formula  space group  method  total magnetic moment per atom [μB/atom]
NbNi4ZnO8  R3m  r²SCAN+U  0.21